crystal & space group & case & functional & remark & result & expt. \\
\hline
CsAg3Se2 & C2/m, #12 & (100) face, 7.6 Å film & sX-LDA & - & calculated min. direct gap 1.207 eV & - \\
CdZn2S3 & P31m, #157 & - & r²SCAN & - & formation energy from the elements -0.92 eV/atom & - \\
2H-molybdenum disulfide & P6_3/mmc, #194 & Zn on the Mo site, 1 in 18 & r2SCAN+D3(BJ) & - & total magnetic moment per cell 2 Bohr magnetons; largest local magnetic moment (spin contribution) 0.222 Bohr magnetons & - \\
CuHgSI & Pna2_1, #33 & (010) face, 8.3 Å film & r²SCAN & doubtful: the cell's symmetry or starting geometry may have kept it from a lower structure & surface formation energy 0.26 J/m2 & - \\
cesium hydrosulfide & I4/m, #87 & (101) face, 18.0 Å film & HSE & - & E_vac − E_VBM 5.08 eV & - \\
ZrVTe4 & P2/m, #10 & - & DFT-LDA & - & spin polarisation of the electronic states near the Fermi level 63.96 %; largest local magnetic moment (spin contribution) 1.291 Bohr magnetons & - \\
AlB2-type hafnium diboride & - & (10-11) face, 10.6 Å film & r2SCAN+SOC & - & D(E) averaged from about 0.2 eV below to about 0.2 eV above EF 0.234 states/eV per atom & - \\
RuIr3Co3 & P6_3/m, #176 & neutral missing Ir atom, 28-atom cell & HSE & - & D(E) averaged from about 0.4 eV below to about 0.4 eV above EF 0.485 states/eV per atom; spin polarisation of the electronic states near the Fermi level 1.29 %; largest local magnetic moment (spin contribution) 2.302 Bohr magnetons & - \\
K2PtI2Br2 & Cmmm, #65 & - & DFT-LDA & doubtful: it includes the strain energy of another functional's geometry & excess enthalpy over a mechanical mixture of P4/mmm K2PtBr4 and P4/mmm K2PtI4 -3.232 meV/atom & - \\
CaCo2SiP & I4mm, #107 & neutral missing Si atom, 25-atom cell & vdW-DF-cx & - & D(E) averaged from about 0.4 eV below to about 0.4 eV above EF 0.610 states/eV per atom & - \\
rubidium hexaiodopalladate & I4/m, #87 & - & LAK & doubtful: it includes the strain energy of another functional's geometry & formation energy from the elements -1.06 eV/atom & - \\
TaCrGa & C2/m, #12 & - & HSE12 & - & D(E) averaged from about 0.4 eV below to about 0.4 eV above EF 0.295 states/eV per atom & - \\
Mg4YAg & Pmma, #51 & - & DFT-LDA & - & calculated Eg 0.00 eV & - \\
AgCu6 & R-3, #148 & - & EAM (force field) & without LO-TO splitting & highest phonon wavenumber at q = 0 (without LO–TO splitting) 228 cm⁻¹ & - \\
VFe2Pt2 & - & (001) film, about 8 Å thick ({110} on the underlying tetragonal axes), with Pd for the outermost Pt & GGA-PBEsol & doubtful & work function 4.44 eV & - \\
Hf2IrCo2 & P4/mbm, #127 & (101) face, 9.1 Å film & PET-OMat-S (machine-learned potential) & - & surface formation energy 1.97 J/m2 & - \\
β-cobalt & - & (111) face, 10.0 Å film & MVS & doubtful & work function 5.02 eV & Co (fcc, Fm-3m): work function 5 eV \\
FeRh4 & I4/mmm, #139 & neutral N at an interstitial site, 25-atom cell & HSEsol & not the ground state & total magnetic moment per cell 19.47 Bohr magnetons; largest local magnetic moment (spin contribution) 3.603 Bohr magnetons & - \\
Ba2CaFeO6 & Fm-3m, #225 & (110) face, 8.7 Å film & HSE & - & calculated Eg 0.00 eV & - \\
Nb3VAu2 & Amm2 & - & r²SCAN & - & volumetric mass density 11.87 g/cm³; average nearest-neighbor distance ⟨dNN⟩ 2.762 angstrom; a 3.546 angstrom; cell length b 4.234 angstrom; lattice constant c 13.49 angstrom; mean Nb–neighbor distance (12 nearest neighbors) 2.904 angstrom & - \\
wadsleyite (magnesium orthosilicate) & Imma, #74 & Fe on the Mg site (site 2 of 3), 1 in 16 & optB88-vdW & - & total magnetic moment per cell 4 Bohr magnetons; largest local magnetic moment (spin contribution) 3.530 Bohr magnetons & - \\
delafossite AgInO2 & R-3m & As substituting for In, 1 in 7 & PBE0 & - & calculated largest spacing between adjacent energy levels near the Fermi level 2.420 eV; calculated energy separation between the highest filled and lowest empty states 2.420 eV & undoped AgInO2 (R-3m): band gap 2.0 eV \\
PtV2Se6 & C2/m, #12 & sheet, 1 layer & PET-OMat-S (machine-learned potential) & doubtful: it includes the strain energy of another functional's geometry & formation energy from the elements -0.56 eV/atom & - \\
RbNaTlBi & R3m, #160 & (11-20) face, 7.9 Å film & DFT-LDA & - & E_vac − E_VBM 2.84 eV & - \\